First-principles data

According to DFT (r2SCAN), Fe3PtAs8 (P2/m, no. 10) has a shortest Fe–As distance of 2.32 Å and a shortest Pt–As distance of 2.50 Å.
According to DFT (r2SCAN), Y2Ru2In3 (C2/m, no. 12) has a shortest Ru–In distance of 2.68 Å and a shortest Y–Ru distance of 2.93 Å.
According to DFT (r2SCAN), SrRh2GaGe (P4/nmm, no. 129) has a shortest Rh–Ge distance of 2.48 Å, a shortest Rh–Ga distance of 2.52 Å and a shortest Sr–Rh distance of 3.25 Å.
At the DFT (r2SCAN) level, CaCoSi3 (Cmmm, no. 65) shows a shortest Co–Si distance of 2.22 Å and a shortest Ca–Si distance of 2.98 Å.
According to r2SCAN+rVV10, BaAgSbSe3 (P2_1/m, no. 11) has a shortest Ag–Se distance of 2.74 Å, a shortest Sb–Se distance of 2.76 Å and a shortest Ba–Se distance of 3.27 Å.
According to DFT (r2SCAN), Sr2Pt3Ga5 (Ibam) has a shortest Pt–Ga distance of 2.53 Å and a shortest Sr–Ga distance of 3.20 Å.
According to r2SCAN+U, Cs2UIBr5 (I4mm, no. 107) has a shortest U–Br distance of 2.78 Å, a shortest U–I distance of 3.04 Å and a shortest Cs–Br distance of 4.01 Å.
At the DFT (r2SCAN) level, Ca13Y6F43 (R3, no. 146) shows a shortest Y–F distance of 2.21 Å and a shortest Ca–F distance of 2.28 Å.